{"formula": "N diffusion along the Σ5 (210)[001] symmetric tilt grain boundary in fcc Rh", "xc": "r2SCAN", "remark": "this method missed its lab check", "energy change on segregation from the lowest-energy site in bulk Rh (negative if energetically favourable) [eV]": -1.18}